{"formula": "VNiGa", "sg": "P-6m2", "case": "(11-20) surface, 6.1 Å film", "xc": "DFT (PBEsol)", "electronic density of states near the Fermi level (within about 0.2 eV) [states/eV per atom]": 1.360}
{"formula": "FrAt", "sg": "Pm-3m", "case": "bromine on the astatine site, sublattice concentration 1/16", "xc": "PET-MAD-S 1.6 (machine-learned potential)", "substitution energy [eV]": -0.73}